According to r²SCAN, Rb2TaNbO6 [Fm-3m] has a unit-cell parameter a of 8.080 Å, a theoretical density of 6.809 g/cm³ and an average distance from each atom to its closest neighbor of 2.187 Å.

According to PBE+D3(BJ), HfSTe [P3m1] (-1% uniaxial strain along [11-20]) has a unit-cell parameter a of 3.730 Å, a unit cell dimension c of 6.254 Å, a theoretical density of 7.497 g/cm³, an average distance from each atom to its closest neighbor of 2.642 Å, a shortest S–neighbor distance in the first coordination shell of 2.525 Å and a maximum distance from S to its first-shell neighbors of 2.530 Å.

At the GGA-PBEsol level, InGa2Al2As5 [I-4m2] (+2% biaxial strain in the (001) plane) shows a unit-cell parameter a of 4.150 Å, a unit cell dimension c of 28.19 Å, a theoretical density of 4.670 g/cm³, an average distance from each atom to its closest neighbor of 2.495 Å, a shortest Ga–neighbor distance in the first coordination shell of 2.480 Å and a maximum distance from Ga to its first-shell neighbors of 2.489 Å.

According to GGA-PBE, a nanosheet of Bi₂SSe₂ has a unit-cell parameter a of 4.130 Å, an average distance from each atom to its closest neighbor of 2.895 Å and a distance between the outermost atomic planes of 6.860 Å.